First-principles data

Q: What does r2SCAN give for ThCr2Si2-type Co2Si2Sr?
A: The net magnetic moment μ is 0.00 μ_B/atom.

Q: What does r2SCAN give for CdPd2Y2 (P4/mbm, no. 127)?
A: The net magnetic moment μ is 0.00 μ_B/atom.

Q: What does rev-vdW-DF2 give for PS2Sc2Tl (P-3m1, no. 164)?
A: The net magnetic moment μ is 0.00 μ_B/atom.

Task: estimate the r2SCAN result for Ni2Pb2ScZr (P21/m, no. 11).
Answer: net magnetic moment μ 0.00 μ_B/atom

Q: What does PBE give for NbS2 (R3m, no. 160)?
A: The net magnetic moment μ is 0.00 μ_B/atom.

Q: What does r2SCAN give for zinc-blende HgSe (F-43m)?
A: The net magnetic moment μ is 0.00 μ_B/atom.

Task: estimate the r2SCAN result for ThW2O8 (I4/m).
Answer: net magnetic moment μ 0.00 μ_B/atom

Task: estimate the r2SCAN result for ReMn3Sb2 (P-4m2).
Answer: net magnetic moment μ 0.75 μ_B/atom

Q: What does r2SCAN give for DyNi4P2 (P42/mnm, no. 136) (remark: 4f moments left out)?
A: The net magnetic moment μ is 0.00 μ_B/atom.

Q: What does r2SCAN+rVV10 give for CaS3Sn (C2/c, no. 15)?
A: The net magnetic moment μ is 0.00 μ_B/atom.

Q: What does r2SCAN+rVV10 give for Li2BeH4 (Fd-3m)?
A: The net magnetic moment μ is 0.00 μ_B/atom.

Q: What does r2SCAN+rVV10 give for BaBePt (Cmce, no. 64)?
A: The net magnetic moment μ is 0.00 μ_B/atom.